Simulation summary

Crystal, Space group, System, Functional, Remark, Result
Co₅Pt₄Ni intermetallic, P3m1, -, MS-B86bl, -, DOS within ~0.2 eV of E_F 0.793 states/eV per atom; degree of spin polarisation around E_F -56.88 %; largest atomic spin magnetic moment 2.091 Bohr magnetons
Ir₂Co₅ intermetallic, R3̄m, +2.25% biaxial strain in the (0001) plane, EV93, -, DOS within ~0.2 eV of E_F 1.244 states/eV per atom; degree of spin polarisation around E_F -46.17 %; largest atomic spin magnetic moment 1.841 Bohr magnetons
Hf₂NbMo₃ intermetallic, R3̄m, "+2% biaxial strain in the (0001) plane, other dimensions held", HSE06, -, DOS within ~0.2 eV of E_F 0.477 states/eV per atom; strain energy per atom 20.06 meV/atom; average in-plane stress (tensile positive) 8.446 GPa
SrRhNiBiSb, P4/nmm, -, r²SCAN, -, DOS within ~0.2 eV of E_F 0.668 states/eV per atom
MnFe4Al3, P4/mmm, "+2% uniaxial strain along [001], other dimensions held", r²SCAN, doubtful: it relaxed to a cell whose proportions differ from the given one's by over 8%, DOS within ~0.2 eV of E_F 0.831 states/eV per atom; degree of spin polarisation around E_F -43.59 %; largest atomic spin magnetic moment 3.057 Bohr magnetons; orbital magnetic moment of the most magnetic element 0.011 Bohr magnetons; strain energy per atom 22.98 meV/atom; stress along the uniaxial loading direction (positive for tension) 2.332 GPa
CoRh₄ intermetallic, I4/m, -, GGA-PBEsol, -, DOS within ~0.2 eV of E_F 1.355 states/eV per atom; degree of spin polarisation around E_F -1.59 %; G_Hill 155.0 GPa; Hill-averaged Young's modulus 390.6 GPa; stiffness matrix element C11 450.6 GPa; stiffness matrix element C12 166.3 GPa
Mg2PtSn, Cmc21, -, r²SCAN, -, DOS within ~0.2 eV of E_F 0.315 states/eV per atom
NbMo₈ intermetallic, I4/mmm, +1% biaxial strain in the (001) plane, r²SCAN, -, DOS within ~0.2 eV of E_F 0.533 states/eV per atom; strain energy per atom 5.144 meV/atom; average in-plane stress (tensile positive) 5.041 GPa